| compound | method | remark | activation energy (E_a) relative to the adsorbed reactant state [eV] |
|---|---|---|---|
| ring cleavage of surface-bound cyclo[C(CHC)CHCHCHCH] to give the open-chain species CHCHCHC(CH)CHC* on Ru(0001) | optB88-vdW//rev-vdW-DF2 | the same calculation in rev-vdW-DF2 missed its lab check | 1.01 |